Computed values

the (100) cubic rubidium auride surface in Fm-3m, No. 225 was studied in DFT (r2SCAN), where its surface energy γ equals 0.12 J/m^2.

the (10-11) hexagonal Co2BeGe surface in P-6m2, No. 187 was studied in DFT (r2SCAN), where its surface energy γ equals 0.96 J/m^2.

Within r2SCAN+rVV10, the (01-11) trigonal mercuric iodide surface in P-3m1, No. 164 is found to have a surface energy γ of 0.09 J/m^2.

Within DFT (r2SCAN), the (311) tetragonal TiNi4P2 surface in P42/mnm, No. 136 is found to have a surface energy γ of 1.95 J/m^2.